DFT results

When cubic TaRuPt4 [F-43m] is calculated with DFT-LDA, the net magnetic moment μ is 0.15 Bohr magnetons per atom.